{"compound": "ThFe₂B₂", "space_group": "Cmmm, no. 65", "method": "r²SCAN", "net spin moment [μB/atom]": 0.00}
{"compound": "Nb₂PdSn₂", "space_group": "Pbcm, no. 57", "method": "PBEsol", "net spin moment [μB/atom]": 0.00}
{"compound": "Y2TaPdS6", "space_group": "Pnnm", "method": "r²SCAN+rVV10", "net spin moment [μB/atom]": 0.00}
{"compound": "BiSbO2Se", "space_group": "I4mm", "method": "r²SCAN+rVV10", "net spin moment [μB/atom]": 0.00}